Computed values

With r2SCAN+U, we obtain for Ni₃ZrO₅ in P4/mmm a calculated bandgap of 0.00 eV. With r2SCAN+rVV10, we obtain for TiVO₄(NO₃) in P6₃mc a calculated bandgap of 1.83 eV. With r2SCAN+rVV10, we obtain for Zn4SnO5 in Iba2 a calculated bandgap of 1.38 eV. With r2SCAN+rVV10, we obtain for HfTe₂ in Fd3̄m a calculated bandgap of 0.00 eV.